Q: What does DFT (PBEsol) give for Si at the fcc Cu Σ19(331)[1-10] symmetric tilt grain boundary (one impurity atom per 1.11 nm²) (remark: the same calculation in r2SCAN missed its lab check)?
A: The segregation energy from a substitutional site in bulk Cu (negative if bound) (most stable site) is -0.21 eV.